formula; symmetry; method; computed energy gap [eV]
CuP3O8; C2/m, #12; HSE06; 4.43